First-principles data

Formula  Space group  System  Theory  Remark  Result  observed
DyTm3O6  No. 206  neutral V_O defect  DFT (r2SCAN)  4f moments left out  change of the net moment by a vacancy 0.00 μB  -
Gd2Mn2O7  Ima2  -  DFT (r2SCAN)  -  volume 11.4 Å³ per atom  -
Cu4Be  No. 11  nonmagnetic calculation  DFT (r2SCAN)  -  volume 10.8 Å³ per atom  -
KTa7V2C9  No. 123  -  DFT (r2SCAN)  -  magnetic moment 0.00 μB per atom  -
(101) AgC2O2 surface  No. 14  -  r²SCAN+rVV10  -  surface energy 0.39 J/m²  -
YNiSi2  No. 63  -  r²SCAN+rVV10  -  mean energy of a set of vacancies 1.90 eV  -
MgZn2Te2Se  P3m1  -  r²SCAN+rVV10  -  density 4.92 g/cm³; energy above competing phases 20 meV/atom; cohesive energy 2.98 eV/atom  -
Pb12Ti11TcO35F  No. 42  -  HSEsol  the magnetic order is undecided  magnetic moment 0.07 μB per atom  -
Li2GeSe2S  No. 36  -  r²SCAN+rVV10  -  density 3.43 g/cm³; energy above competing phases 17 meV/atom; cohesive energy 3.55 eV/atom  -
ScHBr2  No. 194  -  an optimally tuned hybrid with spin-orbit coupling  -  calculated band gap 4.65 eV  -
Zn3(BO3)F3  P63/m  -  hybrid DFT (HSE06)  -  calculated band gap 5.38 eV  -
Na3VO4  Imma  -  DFT (r2SCAN)  -  formation energy -2.32 eV per atom  Na3VO4 (phase not stated): formation enthalpy = -420 kcal/mol (298 K)
La8Sc3Al4HfO24  No. 83  -  DFT (r2SCAN)  -  shear modulus 94 GPa; Young's modulus 242 GPa  -
Zr4Ni2O  No. 227  -  DFT (r2SCAN)  -  density 7.30 g/cm³; energy above competing phases 40 meV/atom; cohesive energy 6.06 eV/atom; states at Fermi level 0.84 per eV per atom  -
MgNi2O4  No. 10  -  r²SCAN+U  -  largest atomic moment 1.70 μB; magnetisation 0.00 T; lead of parallel spins over the best other order -5 meV per magnetic atom  -
CaMg2Be2Mo2N6  No. 164  -  hybrid DFT (HSE06)  -  calculated least direct gap 2.12 eV; calculated band gap with spin-orbit coupling 0.99 eV  -
Pa3Si  No. 139  -  DFT (r2SCAN)  -  density 13.79 g/cm³; energy above competing phases 42 meV/atom; cohesive energy 6.23 eV/atom; states at Fermi level 1.24 per eV per atom  -
PdSiSe  No. 29  -  DFT (r2SCAN)  -  electronic permittivity by r2SCAN 21.68  -
NaInGeSe4  No. 62  -  the study of doping limits (r²SCAN+rVV10, against HSE06's band edges)  -  n-type doping limit below the conduction-band bottom 0.44 eV  -
WO3  P63  -  DFT (r2SCAN)  -  formation energy -2.30 eV per atom  WO3 (yellow, P21/c): formation enthalpy = -840 kJ/mol (298 K)
RbHf3N4  No. 160  -  DFT-PBEsol  -  volume 13.6 Å³ per atom  -
LiMg14InSe2S14  No. 123  -  hybrid DFT (HSE06)  -  volume 18.0 Å³ per atom  -
TiNiSi-type MnNiSi  -  H_i defect  DFT (r2SCAN)  -  binding energy of one added H atom -0.65 eV; volume that one added H atom takes up 2.3 Å³; change of the cell's net moment with one H atom added 0.22 μB; net moment lost on adding one H atom -0.22 μB  -
LuHfTaN4  Cmc21  -  DFT (r2SCAN)  -  volume 11.9 Å³ per atom  -